Simulation summary

Calculations on CaSn2Se3 (space group C2/m) with PBEsol (remark: doubtful: it relaxed to a cell whose proportions differ from the given one's by over 8%) yield a harmonic mean of the directional hole effective masses of 0.119 mₑ.

Calculations on a (100)-oriented Cu5Ni4Co surface (space group No. 12) (slab thickness = 6.2 Å) with WC yield an average DOS within approximately ±0.2 eV of the Fermi level of 1.122 states/eV per atom, a spin polarization near the Fermi level of -65.48 % and a maximum atom-resolved spin moment of 1.735 Bohr magnetons.

With r²SCAN+SOC, we obtain for RuTi3 (space group No. 225) an average DOS within approximately ±0.2 eV of the Fermi level of 0.688 states/eV per atom, a maximum atom-resolved spin moment of 1.231 Bohr magnetons and a maximum absolute site-resolved orbital moment m_orb of 0.021 Bohr magnetons.

Calculations on BiCa2Na3O6 (space group No. 70) with MACE-MPA-0 (machine-learned potential) yield a heat of formation of -2.1 eV/atom.

With HSE06, we obtain for a (010)-oriented CaO2 surface (space group No. 33) (slab thickness = 3.6 Å) an ionisation energy of 6.3 eV.

Calculations on a (101)-oriented RhTi5Sb2 surface (space group No. 140) (slab thickness = 11.5 Å) with HSE06 yield an average DOS within approximately ±0.2 eV of the Fermi level of 0.655 states/eV per atom.

Calculations on a (010)-oriented CuPdCa3 surface (space group No. 11) (slab thickness = 8.3 Å) with optB88-vdW yield a calculated band gap of 0.0 eV.

Calculations on a neutral silicon vacancy in Cu2AuSiS4 (space group No. 121) (32 atoms per supercell, pure elements as reference) with r2SCAN yield an energy of formation of 4.0 eV.